Calculated properties

anisotropic Eliashberg theory in r2SCAN gives ZrCuSi$_{2}$ in P4/nmm a superconducting transition temperature from anisotropic Eliashberg theory with the r2SCAN functional of 0.4 K.